DFT results

Q: What does DFT (PBEsol) give for self-diffusion along the symmetric tilt grain boundary of hcp Ti (boundary plane (10-11), tilt axis [1-210]) (remark: the same calculation in r2SCAN missed its lab check)?
A: The energy barrier for titanium-vacancy migration parallel to [1-210] is 0.29 eV, the E_m of the Ti self-interstitial along [1-210] is 0.22 eV and the E_m of the Ti self-interstitial along [10-1-2] is 0.66 eV.